Calculated properties

| crystal | space group | case | functional | result |
|---|---|---|---|---|
| NiAs-type MgSe | - | ε_biax = -1.5% in the (0001) plane | r2SCAN+D3(BJ) | energy relative to the unstrained structure 4.849 meV atom⁻¹; average in-plane stress (tensile positive) -2.610 GPa |
| RaSrSTe | R3m | under uniaxial strain of +3% in the [0001] direction, other dimensions fixed | DFT (r2SCAN) | energy relative to the unstrained structure 6.249 meV atom⁻¹; axial stress under uniaxial loading (tensile positive) 1.799 GPa |
| In₅NP₃As | Imm2 | under uniaxial strain of -3% in the [100] direction, other dimensions fixed | DFT (r2SCAN) | energy relative to the unstrained structure 9.248 meV atom⁻¹; axial stress under uniaxial loading (tensile positive) -4.239 GPa |
| PbTe | P6₃/mmc | ε_biax = +2.4% in the (112̄0) plane | DFT (r2SCAN) | energy relative to the unstrained structure 8.555 meV atom⁻¹; average in-plane stress (tensile positive) 1.616 GPa |